Calculated properties

## beta-gallium oxide (C2/m, monoclinic), (Sn_Ga + Li_Ga) complex, charge 0, spin 1/2, on the Ga site with 6 O at a mean 2.00 Å and the Ga site with 6 O at a mean 2.00 Å, about C1 symmetry
r2SCAN on HSE06 geometries results
total spin population on the Ga atoms: -0.02 electrons
total spin population on the Li atoms: 0.00 electrons
total spin population on the O atoms: 1.02 electrons
total spin population on the Sn atoms: 0.00 electrons